First-principles data

methyl-terminated amorphous SiO2 with residual OH (2.8 Si-CH3 and 1.4 OH per nm²), a model of SiOCH, inhibitor layer of (tert-butyl)(dimethylamino)dimethylsilane (bound by SiMe2(tBu)(NMe2) + H* → SiC6H15* + C2H7N), surface cell area 1.45 nm² / optB88-vdW//r²SCAN+rVV10 (remark: r2SCAN+rVV10 missed its lab check on layers' densities and losses; one more molecule would fit; one patch of a glass that a learned potential made; the slab may have a lower form) / number of molecules per unit area at saturation (until sites run out or further molecules gain over 0.6 eV less than the first) 0.7 molecules per nm²